Computed values

Formula & Case & Functional & Remark & Result \\
\hline
hydroxylated wurtzite ZnO(0001) (5.6 bridging OH/nm²) & MoO2Cl2 adsorbed, 1.08 nm² periodic slab model & transition-state theory on HSE06-D3(BJ)//r²SCAN+rVV10 & not checked against measurements; includes a rearrangement of the surface; the polar slab has an unscreened field & Arrhenius activation energy of molecular desorption (250 °C) 3.75 eV; log10 of the rate constant of molecular desorption in s⁻¹ (150 °C) -26.5; log10 of the rate constant of molecular desorption in s⁻¹ (250 °C) -17.9; log10 of the rate constant of molecular desorption in s⁻¹ (350 °C) -12.1; log10 of the rate constant of molecular desorption in s⁻¹ (450 °C) -8.0 \\
the aqueous conversion of [Zr(C4H3O6)(OH)(H2O)4] (dodecahedral, singlet, ligand bound by 1 alcohol O and 2 carboxyl O, protonated at alcohol O) to [Zr(C4H3O6)(OH)(H2O)3] (pentagonal bipyramidal, singlet, ligand bound by 1 alcohol O and 2 carboxyl O, protonated at alcohol O) & balanced by liquid water; ligand, in any protonation state: L-tartrate & ωB97M-V/SMD//B3LYP-D4 with 12 explicit outer waters and a learned potential's vibrations & not checked against measurements; unsure by about 10 kJ/mol & standard Gibbs energy change at 25 °C 0.0 kJ/mol \\
c-Si & Fe at an interstitial site neighboring H at an interstitial site (Fe$_{i}$–H$_{i}$), charge +1, spin 1, about Cs symmetry, nucleus: Fe with 9 Si at 2.30 to 2.83 Å, part of the defect and with the most spin & PBEsol on HSE06 geometries & - & net spin on the atom (in its Voronoi cell) 1.750 electrons \\
freestanding Hf$_{0.5}$Zr$_{0.5}$O$_2$ membrane with (112) faces and 3 cation layers, derived from the tetragonal P42/nmc polymorph & (a, b, c) = (3.6, 3.6, 5.2) Å for indexing, Hf/Zr/Hf/Zr plane sequence, bare slab, symmetry-restricted & one-shot HSE06 on r²SCAN+rVV10 orbitals and geometries & not checked against measurements & energy of the crystal that it was cut from relative to the bulk monoclinic (P21/c) phase 125.9 meV per cation \\
solid Ta(acac)(OEt)4 & P21/c phase, molecular solid, 4 formula units in each primitive cell & rev-vdW-DF2 & - & density 1.761 g/cm³; lattice constant along the unique axis 14.842 Å \\
abstraction RhCl(CO)$_2$(g) + SiH$_3$(g) → Rh(CO)$_2$(g) + SiH$_3$Cl(g) & - & PW6B95-D3(BJ)//ωB97X-D3(BJ) & the same calculation in ωB97M-V missed its lab check on transition metals' reaction enthalpies & reaction enthalpy at 298 K -102.9 kJ/mol \\
ZrO$_2$:(Ga,Nb) in the polar Pca2₁ phase, on 3.12% and 3.12% of cation sites respectively & zero stress, single Zr$_{30}$GaNbO$_{64}$ SQS, homogeneous polarization switching via Pbcm, O ions crossing the cation planes & GGA-PBEsol & the same calculation in r2SCAN+rVV10 missed its lab check; real films switch at far lower fields & intrinsic coercive field from the path's steepest slope (forward) 13.1 MV/cm; intrinsic coercive field from the path's steepest slope (backward) 12.9 MV/cm \\
alpha-cristobalite SiO$_2$ (101) surface, single silanol coverage 4.9 /nm² & reaction O-H* + SiMe3(NMe2) → O-SiMe2(NMe2)* + CH4 (first ligand exchange), 1.63 nm² simulation cell & transition-state theory on ωB97M-V//r²SCAN+rVV10 with a CCSD(T) cluster correction & r2SCAN+rVV10 missed its lab check on barriers; a higher saddle may lie on the way & log10 of the rate constant of crossing the barrier in s⁻¹ (from the adsorbed state, 100 °C) -16.8; log10 of the rate constant of crossing the barrier in s⁻¹ (from the adsorbed state, 200 °C) -10.6; log10 of the rate constant of crossing the barrier in s⁻¹ (from the adsorbed state, 300 °C) -6.6; log10 of the rate constant of crossing the barrier in s⁻¹ (from the adsorbed state, 400 °C) -3.8 \\